Calculated properties

Within rev-vdW-DF2, an adlayer of atomic P on Al/Cu-terminated η2-CuAl(001) (axes b < c < a) (1.23 nm² cell) (remark: not checked against measurements; the surface itself rearranges; lies above a mixture of thinner and denser layers in rev-vdW-DF2; may be far too high, as forms that rebuild the surface were set aside) is found to have a mean formation energy per adsorbate (12.2 per nm², against PH3(g) and H2(g)) of -0.48 eV.

Within r2SCAN+rVV10//rev-vdW-DF2, an adlayer of NH2 on Rh(100) (1.16 nm² cell) is found to have a mean formation energy per adsorbate (11.2 per nm², against NH3(g) and H2(g)) of -0.35 eV, a mean formation energy per adsorbate (12.0 per nm², against NH3(g) and H2(g)) of -0.25 eV and a mean formation energy per adsorbate (13.8 per nm², against NH3(g) and H2(g)) of -0.08 eV.

Within RPBE//rev-vdW-DF2, C2H5 adlayer on the Al-terminated Ni2Al3 (10-11) facet (supercell area of 1.21 nm²) (remark: not checked against measurements) is found to have a mean formation energy per adsorbate (0.8 per nm², against CH4(g) and H2(g)) of 1.04 eV, a mean formation energy per adsorbate (2.5 per nm², against CH4(g) and H2(g)) of 1.12 eV, a mean formation energy per adsorbate (3.3 per nm², against CH4(g) and H2(g)) of 1.13 eV, a mean formation energy per adsorbate (4.1 per nm², against CH4(g) and H2(g)) of 1.18 eV, a mean formation energy per adsorbate (5.0 per nm², against CH4(g) and H2(g)) of 1.38 eV and a mean formation energy per adsorbate (5.8 per nm², against CH4(g) and H2(g)) of 1.53 eV.

Within RPBE//rev-vdW-DF2, an adlayer of ZrCp on Al-terminated D023-ZrAl3(110) (supercell area of 2.45 nm²) (remark: not checked against measurements; a forced packing, past saturation) is found to have a mean formation energy per adsorbate (4.9 per nm², against Zr(s), CH4(g) and H2(g)) of 6.26 eV.